DFT results

Calculations on Ba2SrLa3N3O3 [Cm] with SOGGA11 (remark: doubtful: it includes the strain energy of another functional's geometry) yield a mixing energy relative to BaLaNO and SrLaNO in the R3m structure of 1.113 meV/atom.